## zinc blende ZnSe, magnesium atom occupying a zinc lattice site (Mg<sub>Zn</sub>), zero net charge
r2SCAN meta-GGA results
Mg–Se distance to the 4 nearest Se neighbors: 2.54 Å
Mg–Se bond-stretching stiffness for each of the 4 Se atoms closest to Mg: 4.4 eV/Å²